{"formula": "reaction of Hf(NH2)3I with NH3 to form Hf(NH2)4 and HI in the gas phase", "xc": "PBE0-D3(BJ)//ωB97X-D3(BJ)", "remark": "the same calculation in ωB97M-V missed its lab check on transition metals' reaction enthalpies", "enthalpy of reaction at 298 K [kJ/mol]": 104.4}
{"formula": "HfSiO4", "sg": "I41/amd", "case": "bismuth substitutional on hafnium, charge 0, spin 1/2, about D2d symmetry, nucleus: Si with 4 O at 1.62 to 1.63 Å, 3.03 Å from the atom with the most spin, mean of 2 alike", "xc": "DD-PBE0 on HSE06 geometries", "remark": "the isotropic part lacks core polarization", "Si-29 contact hyperfine constant [MHz]": 5.35, "axial spin-dipolar term b of the ²⁹Si A-tensor (A∥ = a_iso + 2b) [MHz]": -0.55}
{"formula": "ZnInGaO4", "sg": "R3m", "case": "vacancy on O's site, ordered model, (1 Ga + 3 Zn)-coordinated O site, charge +2, no free-carrier scattering, averaged over directions", "xc": "PBEsol (partly with r²SCAN force constants) + T-matrix and Boltzmann transport", "remark": "the same calculation in r2SCAN missed its lab check on dopants that give free carriers; the defect's scattering is probably a little low; the real, disordered material conducts heat much less well; a lower structure may have been missed; this charge state may not be the stable one", "defect concentration nd that lowers κL by 10% at 300 K [cm⁻³]": 2.6e+19, "defect concentration nd that lowers κL by 50% at 300 K [cm⁻³]": 6.2e+20}
{"formula": "gas-phase protolysis Cu(dmap)2 + HN(CH3)2 → Cu(N(CH3)2)(dmap) + Hdmap", "case": "Hdmap: 1-dimethylamino-2-propanol, dmap: 1-dimethylamino-2-propoxide", "xc": "transition-state theory with Eckart tunneling on PBE0-D3(BJ)//ωB97X-D3(BJ)", "remark": "the same calculation in ωB97M-V missed its lab check on rates", "log10 rate constant (cm3 molecule-1 s-1, 100 °C, high-P limit)": -20.8, "log10 rate constant (cm3 molecule-1 s-1, 200 °C, high-P limit)": -19.6, "log10 rate constant (cm3 molecule-1 s-1, 300 °C, high-P limit)": -18.8, "log10 rate constant (cm3 molecule-1 s-1, 400 °C, high-P limit)": -18.2}
{"formula": "the gas-phase dissociation Al(OEt)3 → Al(OEt)2 + OEt", "xc": "CCSD(T)//ωB97X-D3(BJ)", "remark": "not checked against measurements; a structure keeps a stray imaginary mode", "energy required to break the bond at T = 0 K [eV]": 4.98}
{"formula": "reaction Co(CO)3(NO)* → Co(CO)2(NO)* + CO* on Co/Si-terminated CoSi(100) precovered with 6.8 Cl per nm²", "case": "periodic surface cell of 1.17 square nanometres", "xc": "r²SCAN+rVV10//rev-vdW-DF2", "remark": "the same calculation in rev-vdW-DF2 missed its lab check on clean surfaces' barriers; the surface itself rearranges; a bond is so stretched that an adsorbate may be little more than its pieces; the layer rearranges into a higher form than its reference, and a lower one may exist; the slab's lower magnetic state isn't used", "forward barrier Ea,fwd, referenced to the adsorbed reactant [eV]": 1.40}
{"formula": "In-Ga-Zn oxide (amorphous, 2:1:3 metal atomic ratio)", "case": "Zn atom (bonded to 4 O; to 5 O without the defect; 2.50 Å from the defect) at an O vacancy holding one H (charge -1; as H on metal; the missing O was bonded to 1 Ga and 3 Zn; nearest metals Ga at 1.8 Å, Zn at 1.9 Å, Zn at 2.5 Å, Zn at 2.9 Å and Zn at 3.3 Å)", "xc": "HSE06 on r²SCAN geometries", "remark": "such values missed their lab check; a learned potential made the glass; it may ionize in a larger cell; metals trap two of the electrons, and in HSE06 such forms are almost never as stable as charge +1", "⁶⁷Zn C_Q [MHz]": -17.4}
{"formula": "interstitial H in amorphous In-Ga-Zn-O with an In:Ga:Zn atomic ratio of 3:2:1", "case": "mean across sites", "xc": "DD-PBE0 + transition-state theory with r²SCAN prefactors", "remark": "a learned potential made the glass; not checked against measurements; in r2SCAN it would probably ionise first at some sites", "log10 of the jump rate in Hz at 100 °C, lowest-barrier H hop between metal neighbours, charge state -1": 2.6}
{"formula": "amorphous oxide of In and Zn in the atomic ratio 2:1", "case": "In atom (bonded to 5 O and 1 H; to 6 O without the defect; 1.86 Å from the defect) at interstitial H (charge -1; as H on metal; nearest metals Zn at 1.7 Å, In at 1.9 Å, In at 2.7 Å, In at 3.1 Å and In at 3.2 Å)", "xc": "r2SCAN meta-GGA", "remark": "not checked against measurements; a learned potential made the glass; usually not the lowest form at this charge; without the cell's charged background, about 0.2 eV higher per unit of positive charge; with the core hole its sign may differ", "initial-state ΔBE(In 1s) vs. the In mean in the defect-free film [eV]": -0.32, "initial-state chemical shift of the In 1s XPS binding energy from the same atom's defect-free value [eV]": 0.04}
{"formula": "the gas-phase oxidative addition Ru(C6H6) + CH4 → RuH(C6H6)(CH3)", "xc": "transition-state theory with Eckart tunneling on r²SCAN-D4//ωB97X-D3(BJ) (ωB97X-V for some structures)", "remark": "the same calculation in ωB97M-V missed its lab check on rates; spin-contaminated; a lower saddle may exist; needs a change of spin, so may be far slower; a far lower saddle may exist; may be far slower at low pressure; a path in another spin may be far faster", "common logarithm of the limiting high-pressure second-order rate constant in cm³/(molecule·s) at 100 °C via the singlet pathway": -13.1, "common logarithm of the limiting high-pressure second-order rate constant in cm³/(molecule·s) at 200 °C via the singlet pathway": -12.9, "common logarithm of the limiting high-pressure second-order rate constant in cm³/(molecule·s) at 300 °C via the singlet pathway": -12.8, "common logarithm of the limiting high-pressure second-order rate constant in cm³/(molecule·s) at 400 °C via the singlet pathway": -12.7}
{"formula": "Si(100)-(2×1), with one F on each dimer atom", "case": "C atom (in C4H10Al; bonded to 2 H, C and Al; one of 2 alike) of reacted AlEt3 (split into C4H10AlF (with F from the slab, on F) and C2H5 (on Si)), coverage 0.85 per nm²", "xc": "HSE06 ΔSCF on r²SCAN+rVV10 geometries", "remark": "its lab check passed, but had no case like this; other products may be lower", "C 1s binding energy (referenced to the vacuum level of the adsorbate-free surface, calibrated to one measured line) [eV]": 289.00}
{"formula": "MoI4* → MoI3* + I* on Mo(110) already carrying 10.7 × 10¹⁴ O adatoms/cm²", "case": "periodic surface cell of 1.12 square nanometres", "xc": "harmonic transition-state theory on rev-vdW-DF2", "remark": "this method missed its lab check on clean surfaces' barriers; the layer has a lower arrangement that the search missed; the saddle has no imaginary mode on a rigid slab; the layer rearranges into a higher form than its reference, and a lower one may exist; may be too fast, as any rise to the separated fragments isn't counted", "base-10 logarithm of the reaction probability per incident gas molecule at 300 °C, if not blocked by the layer": 0.0}
{"formula": "wurtzite-type ZnO with cadmium substituted on 8.33% of the cation sites", "case": "(0001) thin film, 0% epitaxial strain, one Zn44Cd4O48 SQS supercell, lowest unconstrained path found for ferroelectric switching of 48 f.u.", "xc": "r²SCAN+rVV10", "V/N_cation at the transition state [Å3]": 24.39, "c/a ratio at the saddle point": 1.631, "calculated bandgap (at the transition state) [eV]": 1.0}
{"formula": "sphalerite-structure ZnO:(Li,In) with 25 at.% Li and 25 at.% In relative to all cations", "case": "relaxed lattice parameters and positions (zero stress), one Zn24Li12In12O48 SQS, no configurational averaging", "xc": "r²SCAN+rVV10", "mean Bader net atomic charge on zinc [e]": 1.26, "mean Bader net atomic charge on indium [e]": 1.80, "mean Bader net atomic charge on lithium [e]": 0.89, "mean Bader net atomic charge on oxygen [e]": -1.30}
{"formula": "clean In-adatom InN(0001)-(2×2) surface", "case": "reaction Al(CH3)3(g) → Al(CH3)2* + CH3* (dissociative adsorption; Al(CH3)2 goes to the In rest atom and CH3 to the In adatom) at an adatom and the nearest rest atom (bare In and bare In), 1.30 nm² simulation cell", "xc": "RPBE//r²SCAN+rVV10", "remark": "r2SCAN+rVV10 missed its lab check on barriers", "E_act, greatest rise from an energy minimum to a first-order saddle point [eV]": 0.52, "reverse barrier from an intermediate [eV]": 0.18, "overall kinetic barrier (largest cumulative energy climb between any state and a later one) [eV]": 0.58}
{"formula": "diamond-cubic Ge", "sg": "Fd-3m", "case": "Si on Ge's site next to interstitial H, at the measured lattice, charge 0, spin 1/2, about C3v symmetry, nucleus: Si with 1 H at 1.59 Å and 3 Ge at 2.37 to 2.38 Å, part of the defect, 3.32 Å from the atom with the most spin", "xc": "HSE06 hybrid DFT", "remark": "this charge is never the stable one; probably depends on the cell's size", "atomic spin population (Voronoi partitioning) [electrons]": 0.164, "spin-up minus spin-down s occupation in the atom's PAW sphere [electrons]": 0.018, "site-projected net spin of p character (PAW sphere) [electrons]": 0.079, "d contribution to the site's PAW-sphere spin magnetisation [electrons]": -0.001}
{"formula": "In-Ga-Zn oxide (amorphous, 2:3:1 metal atomic ratio)", "case": "In atom (bonded to 6 O; 2.77 Å from the defect) at an O vacancy with one H 4.2 Å away (charge -1; as H on metal; the missing O was bonded to 2 In and 2 Ga; the metals nearest to the vacant site are In at 1.6 Å, Zn at 1.8 Å, Ga at 1.9 Å, Ga at 3.1 Å and Ga at 3.6 Å)", "xc": "HSE06 on r²SCAN geometries", "remark": "such values missed their lab check, which had only other elements; a learned potential made the glass; it may ionize in a larger cell; metals trap two of the electrons, and in HSE06 such forms are almost never as stable as charge +1", "nuclear quadrupole interaction constant C_Q(¹¹⁵In) [MHz]": 190}
{"formula": "BiSbTe3", "sg": "P2/m", "case": "gallium substitutional on antimony, chemically ordered alloy", "xc": "r²SCAN+rVV10 with HSE06 band edges", "remark": "an unsure finite-size correction; a charge may not be stable; a lower state may be missing; spin-orbit coupling matters here, and is left out; this method missed its lab check", "transition level ε(0/2-) measured from the VBM [eV]": 0.40, "transition level ε(0/2-) measured down from the CBM [eV]": 0.20}
{"formula": "aluminum cluster (n = 6) on a bare GaN(10-10) substrate", "case": "lowest-lying isomer found, unreacted with the support", "xc": "r²SCAN+rVV10", "remark": "this method missed its lab check; the intact adatom is only metastable; a larger cell may hold a lower, longer shape; the flat form isn't level", "average adatom–adatom binding energy per atom of the cluster, isolated-adatom reference (positive = attractive) [eV]": 0.66, "adatom detachment energy (one atom, final state an isolated adatom) [eV]": 0.73}
{"formula": "beta-Ga2O3", "sg": "C2/m", "case": "sulfur substitutional on oxygen, O site of threefold coordination with two octahedrally coordinated Ga neighbors, +2 charge state, S displaced off the site, without free-carrier scattering, defect density 1×10^20 cm^-3, orientation-averaged", "xc": "HSE06 (partly with r²SCAN force constants) + T-matrix and Boltzmann transport", "remark": "the same calculation in r2SCAN missed its lab check on dopants that give free carriers", "lattice thermal conductivity at 300 K with defect scattering from the mass difference only [W/(m K)]": 16.1}
{"formula": "Au", "sg": "Fm-3m", "case": "free-standing 0.71 nm thick (111) film, 3 atomic layers, with 6.8 O atoms/nm² adsorbed in an ordered layer on the top face", "xc": "r2SCAN meta-GGA", "remark": "partly reconstructed from the ideal cut; the adsorbed layer is unstable against desorbing as molecules", "O height above the topmost atom of the film [Å]": 0.54, "shortest O–Au adsorbate–substrate distance [Å]": 2.03}
{"formula": "amorphous oxide of Ga and Zn in the atomic ratio 2:1", "case": "O atom (neighbours Ga at 1.83 Å (which has 4 O), Ga at 1.85 Å (4 O), Zn at 1.98 Å (4 O)), pristine structure from quench run 6, 1 eV line broadening, absolute energy scale set by the measured peak of ZnO", "xc": "r²SCAN with a full core hole", "remark": "not checked against measurements; a learned potential made the glass", "oxygen K-edge photoabsorption cross section at peak 1 of 3 [Mb]": 1.15, "O K-edge XAS intensity at the top of peak 2 of 3 (as a cross section) [Mb]": 0.65, "oxygen K-edge X-ray absorption cross section at peak 3 of 3 [Mb]": 0.48}
{"formula": "a shorted capacitor of polar (Pca21) Hf0.5Zr0.5O2 (001) between W(110) electrodes", "case": "8 cation planes thick, ordered alloy, bcc W strained to fit the film, single domain, polarization counted from cubic fluorite, with Ga in place of all the outermost cations and 1/2 O removed for each outermost cation at its top interface, polarized toward the top interface, at the interface that the polarization points away from", "xc": "r²SCAN+rVV10", "remark": "not checked against measurements; an interface reacted", "interfacial Hf–W contact density (Hf in the film, W in the electrode) [per nm²]": 15.1, "length of the shortest contact between hafnium in the film and tungsten in the electrode [Å]": 2.94, "⟨d⟩ of Hf(film)–W(electrode) contacts [Å]": 3.52}
{"formula": "rocksalt MgO", "case": "lithium substitutional on magnesium, charge +1, spin 1, about Cs symmetry, nucleus: O with 6 Mg at 2.08 to 2.14 Å, 2.95 Å from the atom with the most spin, mean of 2 alike", "xc": "PBEsol on HSE06 geometries", "remark": "HSE06, which gave the structure, may spread the hole too far", "¹⁷O hyperfine coupling (Axx + Ayy + Azz)/3 [MHz]": -0.59, "A_dip(¹⁷O) (A∥ = A_iso + 2A_dip) [MHz]": -2.76, "quadrupolar coupling constant χ of oxygen-17 [MHz]": -0.61, "atomic spin population (Voronoi partitioning) [electrons]": 0.043}
{"formula": "Sn solute at the fcc Ir Σ5 (001) twist grain boundary", "case": "preferred segregation site, areal solute density 1/0.74 nm⁻²", "xc": "r2SCAN meta-GGA", "shortest Sn-Ir distance from the solute [Å]": 2.80, "Bader charge of solute Sn [e]": 1.11, "V_Vor(Sn solute) [Å3]": 16.6}
{"formula": "(CH3)3CNH2* → CH3C(CH2)(CH3)NH2* + H* on Rh(111) already carrying 6.0 × 10¹⁴ Cl adatoms/cm²", "case": "periodic surface cell of 1.01 square nanometres", "xc": "rev-vdW-DF2", "remark": "this method missed its lab check on clean surfaces' barriers; the barrier may be too high, as the path starts above the reactants' lowest state; any barrier to entering the layer is left out", "TS energy vs. gas-phase reactant [eV]": -0.42}
{"formula": "In-Ga-Zn oxide (amorphous, 10:1:1 metal atomic ratio)", "case": "O atom (bonded to 3 In and 1 Ga; 3.99 Å from the defect) at an O vacancy with one H 3.3 Å away (charge -1; as H on metal; the missing O was bonded to 2 Ga and 1 Zn; the metals nearest to the vacant site are Ga at 1.6 Å, In at 2.0 Å, Ga at 2.2 Å, Zn at 3.3 Å and In at 3.7 Å)", "xc": "HSE06 on r²SCAN geometries", "remark": "such values missed their lab check; a learned potential made the glass; it may ionize in a larger cell; metals trap two of the electrons, and in HSE06 such forms are almost never as stable as charge +1; includes a lasting rearrangement of the glass; the sign means little, as η is near 1", "electric quadrupole coupling constant C_Q of the O-17 nucleus [MHz]": -2.40}
{"formula": "single ruthenium adatom at a close-packed step of Ag(100)", "xc": "transition-state theory on RPBE with r²SCAN+rVV10's prefactor", "remark": "the same calculation in r2SCAN+rVV10 missed its lab check on barriers; the adatom is metastable, as it's lower once it enters or rearranges the surface", "downhill hop rate across the step edge, per path, 25 °C [s⁻¹]": 0.00020, "downhill hop rate across the step edge, per path, 100 °C [s⁻¹]": 0.38, "downhill hop rate across the step edge, per path, 250 °C [s⁻¹]": 2100, "downhill hop rate across the step edge, per path, 400 °C [s⁻¹]": 250000}
{"formula": "aqueous [Au(C2H8N2)(OH)]", "case": "linear, singlet, ligand bound by 1 amine N; ligand, in any protonation state: ethylenediamine", "xc": "B3LYP-D4/C-PCM with no outer waters", "harmonic wavenumber of the highest-frequency mode [1/cm]": 3786}
{"formula": "rearranged form of bare β-Si3N4(0001), after adsorbing 2.7 Cl per nm²", "case": "reaction 1/2 Cl2(g) → Cl(surface), 1.50 nm² cell", "xc": "HSE06//r²SCAN+rVV10", "remark": "not checked against measurements; a rebuilt layer, which a real surface needn't reach; its edge-sharing tetrahedra may be unusually reactive", "avg. reaction energy, zero to current coverage [eV]": -2.05}
{"formula": "gaseous CHF2CF2CHF2", "case": "name: 1,1,2,2,3,3-hexafluoropropane", "xc": "G0W0@ωB97X-D3(BJ)//ωB97X-D3(BJ)", "remark": "not checked against measurements", "binding energy of occupied level 15, counted from the highest, with levels of like energy grouped [eV]": 38.6, "binding energy of occupied level 16, counted from the highest, with levels of like energy grouped [eV]": 40.1, "binding energy of occupied level 17, counted from the highest, with levels of like energy grouped [eV]": 40.7}
{"formula": "reaction Ni(tmeda)Cl* + AlH(CH3)2Cl* → NiH(tmeda)Cl* + Al(CH3)2Cl* on Al-terminated NiAl(100)", "case": "tmeda: tetramethylethylenediamine", "xc": "harmonic transition-state theory on rev-vdW-DF2", "remark": "this method missed its lab check on barriers; a bond is so stretched that an adsorbate may be little more than its pieces; the barrier may be far too high, as the path may not begin at the reactant's lowest pose; no saddle, as the path falls straight to the products", "log10 of the forward rate coefficient in s⁻¹ per surface site at 200 °C, for unit coverages of the reactants": 7.2, "log10 of the forward rate coefficient in s⁻¹ per surface site at 300 °C, for unit coverages of the reactants": 8.0, "log10 of the forward rate coefficient in s⁻¹ per surface site at 400 °C, for unit coverages of the reactants": 8.6}